DFT results

With PBEsol ΔSCF on r²SCAN+rVV10 geometries, we obtain for a C atom (in C2H5S; bonded to 2 H, C and S) of reacted EtSH (split into C2H5S (on Si) and H (on C)) on unterminated 4H-SiC(11-20) surface (coverage 0.93 × 10¹⁴ cm⁻²) (remark: not checked against measurements; other products may be lower) a core-level C 1s binding-energy shift relative to C bonded to 2 H, C and S in gaseous EtSH of -1.46 eV.